Computed values

compound, symmetry, functional, remark, ΔEf [eV atom⁻¹]
YSc2AlC, P4/mmm, WC, doubtful: it includes the strain energy of another functional's geometry, -0.6